* tetragonal LiZn2GaSe4 (I-42m, no. 121): hybrid DFT (HSE06) calculated direct band gap 2.81 eV
* rhombohedral AgAsS2 (R-3, no. 148): r2SCAN+rVV10 mass per unit volume 4.83 g/cm3, energy relative to competing phases -15 meV atom⁻¹, cohesive energy 3.26 eV atom⁻¹; vs expt.: density 4.7 g/cm³ (trechmannite)
* tetragonal HfTaCN (P4/mmm, no. 123), (110) face, slab: large: RPBE CO adsorption energy using the revised PBE functional of Hammer, Hansen and Nørskov -0.622 eV
* tetragonal ordered Cd0.2Zn0.8Se (I-4, no. 82), (210) face: r2SCAN+rVV10 VBM depth below vacuum 5.96 eV
* triclinic Au3Sb(NO2)4(NO3)16 (P-1, no. 2), (01-1) face: r2SCAN+rVV10 (remark: may be polar) surface energy per unit area 0.37 J m-2
* rhombohedral HgGaSbTe (R3m, no. 160): DFT (r2SCAN) mass per unit volume 6.76 g/cm3, energy relative to competing phases 12 meV atom⁻¹, cohesive energy 2.24 eV atom⁻¹
* CaSb2S2F4 (I4/mmm): DFT (r2SCAN) formation enthalpy -2.15 eV atom⁻¹
* orthorhombic Ca3CuAg (Pmc21, no. 26), (100) face: r2SCAN+rVV10 work function 2.73 eV
* tetragonal MgZnSnO4 (P4122, no. 91): G0W0 from r2SCAN (with r2SCAN's spin-orbit coupling added) calculated min. direct gap (G0W0, incl. SOC) 4.91 eV, calculated G₀W₀+SOC gap difference Eg(direct) − Eg(fundamental) 0.18 eV
* CuInAl4S8 (R3m): TASK calculated Eg^dir − Eg (TASK) 0.00 eV
* orthorhombic TbPdAs (Pnma, no. 62): DFT (r2SCAN) incompressibility 116 GPa
* triclinic Ag16Zn8SbSi7O32 (P1, no. 1): r2SCANh calculated Eg 0.00 eV
* orthorhombic ZrReFe (Amm2, no. 38): DFT (r2SCAN) elastic shear modulus 78 GPa, elastic modulus (E) 206 GPa
* tetragonal bismuth oxide bromide, (001) face: DFT (r2SCAN) VBM depth below vacuum 7.50 eV; vs expt.: BiOBr (P4/nmm): ionisation energy 5.94 eV (as-prepared powder, UPS)
* monoclinic Gd2WO6: DFT (r2SCAN) average volume per atom 13.2 A^3/atom
* chalcopyrite CaGeN2: hybrid DFT (HSE06) calculated direct band gap 4.06 eV
* rock-salt lead(II) sulfide: r2SCAN+rVV10 mass per unit volume 7.58 g/cm3, cohesive energy 3.76 eV atom⁻¹; vs expt.: density 7.597 g/cm³ (galena, at STP), cohesive energy 574.2 kJ/mol (298.15 K, atomisation enthalpy at 298 K)
* CsLa3O5 (Pnma): hybrid DFT (HSE06) calculated Eg 4.94 eV
* cubic CaCd3Se4 (P-43m, no. 215): the study of doping limits (r2SCAN+rVV10, against HSE06's band edges) depth of the n-type pinning level below the bottom of the conduction band -0.30 eV, EF − EV at the p-type doping limit 0.32 eV, minimum of the electron and hole doping limits -0.30 eV
* wurtzite-stannite Cu2CdSiSe4: HSE06 with spin-orbit coupling where it matters, at 300 K valence-band DOS effective mass md* from HSE06 0.70 mₑ
* cubic TlPaO3 (Pm-3m, no. 221): hybrid DFT (HSE06) calculated Eg 4.15 eV
* hexagonal YAg2Zn3 (P6/mmm, no. 191), (21-30) face: DFT (r2SCAN) surface energy per unit area 1.22 J m-2
* tetragonal Ti4NbN5 (I4/m, no. 87), (001) face: DFT (r2SCAN) (remark: on (001), N next to Nb, H to N and Nb) kinetic barrier to dissociative adsorption of NH3 gas with the r2SCAN meta-GGA 0.10 eV, r2SCAN activation energy for dissociation of adsorbed NH3 0.93 eV, transition-state (TS) energy for NH3 splitting at the r2SCAN level 0.1 eV
* Cu2In2Te3S (C2), interstitial Li: a hydrogen-like model (on r2SCAN+rVV10's band mass) (remark: a hydrogen-like estimate) donor ionization energy 0.01 eV, energy separation between the deepest defect level and the nearest band edge 0.01 eV
* triclinic RbCuTe3 (P-1, no. 2): DFT (r2SCAN) magnetic moment 0.00 μB per atom
* tetragonal Sc2NiGa8 (P4/mmm, no. 123), (113) face: RPBE adsorption energy of intact N2 (RPBE) -0.25 eV
* monoclinic Cd2Si2AsP3 (C2, no. 5): an optimally tuned hybrid with spin-orbit coupling calculated Eg 1.96 eV
* MgHfO3 (R-3), (01-12) surface: DFT (r2SCAN) ΔE_ads of undissociated H2 at the r²SCAN level -0.21 eV
* tetragonal AgZn2AlS4 (I-42m, no. 121): r2SCAN+rVV10 Wulff shape elongation 1.03, flatness of the crystal's equilibrium form 1, surface area fraction of the dominant form on the equilibrium crystal shape 43 %, Wulff-averaged surface energy 0.708 J m-2, 5 nm particle formation energy -0.815 eV atom⁻¹, equilibrium crystal shape (ECS) sphericity Ψ 0.94
* orthorhombic Y3ZrN4 (Cmmm, no. 65): r2SCAN+rVV10 magnetic moment 0.00 μB per atom
* triclinic sodium ferrate(IV) (P-1, no. 2): r2SCAN+rVV10 magnetic moment 0.00 μB per atom
* monoclinic arsenic(III) oxide (P21, no. 4): r2SCAN+rVV10 mass per unit volume 4.12 g/cm3, energy relative to competing phases 11 meV atom⁻¹, cohesive energy 4.22 eV atom⁻¹; vs expt.: As2O3 (cubic, Fd-3m): density 3.87 g/cm³; As2O3 (phase not stated): cohesive energy 4.16 eV per atom (heats of formation)